Simulation summary

Task: estimate the r2SCAN meta-GGA result for hexagonal Hf<sub>5</sub>Si<sub>3</sub>N (space group P6<sub>3</sub>/mcm).
Answer: B<sub>0</sub> 173 GPa

Q: What does r2SCAN+U give for triclinic MgV<sub>2</sub>O<sub>2</sub>F<sub>6</sub> (space group P1)?
A: The cell volume per atom is 13.6 A^3/atom.

Task: estimate the r2SCAN+rVV10 result for monoclinic C<sub>8</sub>H<sub>11</sub>FN<sub>6</sub>O<sub>7</sub> (space group Cc).
Answer: density of states effective mass for electrons 17 m_0, N<sub>C</sub> (300 K) 1.7e+21 cm⁻³, energy offset of the second conduction band from the first 0.00 eV, effective mass (holes) 20 m_0, m<sub>dh</sub>* 15 m_0 and effective valence band density of states (300 K) 1.5e+21 cm⁻³

Task: estimate the r2SCAN with spin–orbit coupling result for monoclinic K<sub>3</sub>ZrS<sub>3</sub> (space group C2/m).
Answer: r2SCAN band gap with spin-orbit coupling 0.62 eV

Task: estimate the r2SCAN meta-GGA result for orthorhombic Ti<sub>3</sub>Ni<sub>3</sub>Pt<sub>2</sub> (space group Pmmm).
Answer: elastic constant C<sub>11</sub> 311 GPa, elastic constant C<sub>12</sub> 177 GPa, elastic constant C<sub>13</sub> 158 GPa, elastic constant C<sub>22</sub> 275 GPa, elastic constant C<sub>23</sub> 154 GPa and elastic constant C<sub>33</sub> 273 GPa

Task: estimate the r2SCAN meta-GGA result for cubic MnCoRuGa (space group F-43m).
Answer: ε′(633 nm) 12 and imaginary part of the dielectric constant at a wavelength of 633 nm 28

Q: What does r2SCAN meta-GGA give for monoclinic Th(SeO<sub>3</sub>)<sub>2</sub> (thorium(IV) selenite) (space group P2<sub>1</sub>/c)?
A: The hole effective mass at 14 degrees from the direction perpendicular to the ab plane is 2.3 m_0, the m<sub>h</sub>* along b is 2.8 m_0 and the hole effective mass at 14° from the a axis is 12 m_0.

Q: What does r2SCAN meta-GGA give for tetragonal Sr<sub>2</sub>Rh<sub>4</sub>GeSb<sub>3</sub> (space group P-4m2)?
A: The average net Bader charge per Sr atom is 1.41 e, the average net Bader charge per Rh atom is -0.75 e, the average net Bader charge per Ge atom is 0.03 e and the average net Bader charge per Sb atom is 0.06 e.

Q: What does r2SCAN meta-GGA give for tetragonal Fe<sub>2</sub>NiB<sub>2</sub> (space group P4/mbm)?
A: The ħω_p (intraband, unscreened) is 4.38 eV, the minimum unscreened plasma energy over polarizations is 4.01 eV, the lowest bulk plasmon energy is 23.41 eV, the solar-weighted absorptance of an optically thick sample is 42 %, the light transmittance τ<sub>v</sub> of a 10 nm layer is 22 % and the bandwidth of hyperbolic dispersion is 0.00 eV.

Task: estimate the r2SCAN meta-GGA result for Pd6B (space group Fddd).
Answer: density of states at the Fermi level 0.53 per eV per atom

Q: What does r2SCAN shifted to the HSE06 gap give for orthorhombic CaGaO(BO<sub>3</sub>) (space group Ccc2)?
A: The n(0) is 1.62, the ion-clamped dielectric constant is 2.64, the refractive index at a wavelength of 589 nm is 1.64, the long-wavelength birefringence is 0.029, the 589 nm birefringence is 0.030 and the Abbe coefficient is 58.

Q: What does r2SCAN meta-GGA give for tetragonal Rh<sub>3</sub>PdAl<sub>4</sub> (space group P4/mmm)?
A: The B<sub>0</sub> is 201 GPa.

Task: estimate the r2SCAN meta-GGA result for orthorhombic TaNiAu (space group Imm2).
Answer: unsigned quadrupole coupling constant (QCC) of Ni 7.18 MHz and max. NQR freq. (Ni) 4.04 MHz

Task: estimate the HSE06 hybrid DFT result for tetragonal Sr<sub>2</sub>NiO<sub>3</sub>Cl (space group P4/nmm).
Answer: computed band gap in one spin channel 2.83 eV

Task: estimate the r2SCAN meta-GGA result for rhombohedral TiV<sub>7</sub> (space group R-3m).
Answer: Ti 3d PDOS at E<sub>F</sub> (states/eV/Ti atom) 1.18 and V 3d PDOS at E<sub>F</sub> (states/eV/V atom) 1.18

Task: estimate the r2SCAN+U result for triclinic CaCo<sub>3</sub>V<sub>4</sub>O<sub>12</sub> (space group P1).
Answer: elastic constant C<sub>44</sub> 93.5 GPa, elastic constant C<sub>55</sub> 102 GPa, elastic constant C<sub>66</sub> 111 GPa, elastic constant C<sub>14</sub> 2.0 GPa, elastic constant C<sub>15</sub> -5.5 GPa and elastic constant C<sub>16</sub> -5.1 GPa

Q: What does HSE06 hybrid DFT give for CaBe2Ge2-type SrPd<sub>2</sub>Sb<sub>2</sub>?
A: The computed band gap including spin-orbit coupling is 0.00 eV.
Measurements on it find a band gap of 0 eV (CaBe2Ge2 type, a metal, no gap).

Task: estimate the HSE06 hybrid DFT result for tetragonal Cs<sub>5</sub>AuPoO<sub>2</sub> (space group P4/mmm).
Answer: computed band gap 2.12 eV

Task: estimate the r2SCAN meta-GGA result for La6FeNiIn2 (space group I4mm).
Answer: Ni 3d orbital occupancy per atom 8.8, occupied Ni 3d band centre relative to E<sub>F</sub> -2.96 eV, In 5s orbital occupancy per atom 1.3, occupied In 5s band centre relative to E<sub>F</sub> -4.81 eV, In 5p orbital occupancy per atom 2.4 and occupied In 5p band centre relative to E<sub>F</sub> -0.79 eV

Q: What does r2SCAN meta-GGA give for rhombohedral Mn<sub>2</sub>AlCr<sub>3</sub>Se<sub>8</sub> (space group R-3m)?
A: The on-site magnetic moment m_Mn is 4.24 μB, the on-site magnetic moment m_Al is 0.07 μB and the on-site magnetic moment m_Cr is 3.05 μB.

Task: estimate the r2SCAN meta-GGA result for Cs2TlPaF8 (space group I-4m2).
Answer: V<sub>zz</sub>(Tl) -1.94 ×10²¹ V/m², Tl quadrupolar asymmetry parameter η<sub>Q</sub> 0.00, V<sub>zz</sub>(Pa) -0.45 ×10²¹ V/m², Pa quadrupolar asymmetry parameter η<sub>Q</sub> 0.00, V<sub>zz</sub>(F) 5.01 ×10²¹ V/m² and F quadrupolar asymmetry parameter η<sub>Q</sub> 0.05

Q: What does r2SCAN meta-GGA give for monoclinic Cu<sub>2</sub>In<sub>2</sub>TeS<sub>3</sub> (space group C2)?
A: The average electron effective mass is 0.09 m_0.

Q: What does r2SCAN+U give for monoclinic LiCrP<sub>2</sub>O<sub>7</sub> (lithium chromium diphosphate) (space group P2<sub>1</sub>)?
A: The hole effective mass at 2° from the a axis is 3.0 m_0, the m<sub>h</sub>* along b is 7.5 m_0 and the hole effective mass at 2 degrees from the direction perpendicular to the ab plane is 27 m_0.

Task: estimate the r2SCAN shifted to the HSE06 gap result for orthorhombic Mg<sub>3</sub>AlSb<sub>3</sub> (space group Pnma).
Answer: n(0) 4.02, ion-clamped dielectric constant 16.1, refractive index at a wavelength of 589 nm 4.97, long-wavelength birefringence 0.242, 589 nm birefringence 0.461 and energy at which direct absorption first reaches 1 per micrometre 1.23 eV

Q: What does r2SCAN+rVV10 give for orthorhombic Na<sub>3</sub>SrEu<sub>2</sub>BiSb<sub>2</sub> (space group Amm2)?
A: The m<sub>e</sub>*[100] is 0.093 m_0, the electron mass parallel to the c-axis is 0.96 m_0 and the b-axis electron effective mass is 2.6 m_0.

Task: estimate the r2SCAN meta-GGA result for monoclinic Mg<sub>3</sub>AgIn<sub>4</sub> (space group C2/m).
Answer: nearest-neighbour Mg–Ag distance 2.78 Å, nearest-neighbour Ag–In distance 2.84 Å, nearest-neighbour Mg–In distance 3.11 Å and shortest In–In distance 3.16 Å

Q: What does r2SCAN meta-GGA give for orthorhombic Mg<sub>3</sub>PtZn (space group Pmmn)?
A: The bandwidth of hyperbolic dispersion is 0.00 eV and the mean ε2 over 800–2500 nm (interband only, no Drude term) is 34.

Q: What does r2SCAN meta-GGA give for rhombohedral ZrSb(PO<sub>4</sub>)<sub>3</sub> (space group R3c)?
A: The density of states effective mass for electrons is 0.51 m_0, the N<sub>C</sub> (300 K) is 9.2e+18 cm⁻³, the energy offset of the second conduction band from the first is 2.08 eV, the effective mass (holes) is 7.1 m_0, the m<sub>dh</sub>* is 11 m_0 and the effective valence band density of states (300 K) is 8.8e+20 cm⁻³.

Task: estimate the r2SCAN+rVV10 result for monoclinic C<sub>5</sub>H<sub>5</sub>CuN<sub>6</sub>O (space group P2<sub>1</sub>/c).
Answer: Cu 3d orbital occupancy per atom 9.6, centroid of the occupied Cu 3d PDOS (E<sub>VBM</sub> = 0) -1.62 eV, C 2p orbital occupancy per atom 2.2, centroid of the occupied C 2p PDOS (E<sub>VBM</sub> = 0) -7.24 eV, O 2p orbital occupancy per atom 4.6 and centroid of the occupied O 2p PDOS (E<sub>VBM</sub> = 0) -5.01 eV

Task: estimate the r2SCAN meta-GGA result for Hf6AuGa (space group Pm-3).
Answer: Hf 5d orbital occupancy per atom 3.1, occupied Hf 5d band centre relative to E<sub>F</sub> -1.52 eV, Au 5d orbital occupancy per atom 9.4, occupied Au 5d band centre relative to E<sub>F</sub> -5.32 eV, Ga 4s orbital occupancy per atom 1.1 and occupied Ga 4s band centre relative to E<sub>F</sub> -6.88 eV

Q: What does r2SCAN+rVV10 give for CsGaBr3 (space group P21/c)?
A: The formation energy per atom is -1.42 eV atom⁻¹.

Q: What does r2SCAN+U shifted to the HSE06 gap give for trigonal LaNiIrO<sub>6</sub> (space group P312)?
A: The computed onset–gap separation (E<sub>onset</sub> − E<sub>gap</sub>) is 0.04 eV, the energy at which direct absorption first reaches 10 per micrometre is 1.88 eV, the direct optical absorption coefficient α at λ = 589 nm is 25 per μm and the ideal solar cell efficiency η (thickness L = 0.5 μm, direct absorption) is 28.0 %.